crystal & space group & case & method & midgap formation energy [eV] \\
\hline
HgCdS2 & Pna21 & cadmium vacancy (V_Cd), in the growth environment that most promotes this defect & r²SCAN+rVV10 with HSE06 band edges & 1.67 \\
Al8SbAs7 & F-43m & arsenic self-interstitial (As_i), in the growth environment that most promotes this defect & r²SCAN with HSE06 band edges & 3.94 \\